DFT results

[DFT-r2SCAN] VCoP in Pnma, (001) surface, ending in V over P: E_surf = 2.59 J/m^2